Calculated properties

With rVV10, we obtain for Mo₃S₃Se₂Te (space group P3m1, no. 156) a Hill-averaged shear modulus G_H of 31.16 GPa, a Hill-averaged Young's modulus of 77.95 GPa, a C11 of 170.9 GPa, a C12 of 43.30 GPa, a C13 of 18.32 GPa and a C33 of 51.98 GPa.
Calculations on InAgAuPd (space group I4̄m2, no. 119) with PET-OMat-S (machine-learned potential) yield a Hill-averaged shear modulus G_H of 22.95 GPa, a Hill-averaged Young's modulus of 64.38 GPa, a C11 of 126.9 GPa, a C12 of 96.16 GPa, a C13 of 104.7 GPa and a C33 of 126.9 GPa.